Computed values

DFT-r2SCAN predicts that Cu occupying Si sites at the (211) twin boundary of C11b WSi$_{2}$ (solute on the Si site 3.4 Å away from the interface plane, boundary area of 0.85 nm² per solute atom) (remark: not checked against measurements) has a segregation energy from a substitutional site in bulk WSi2 (negative if bound) of -0.04 eV.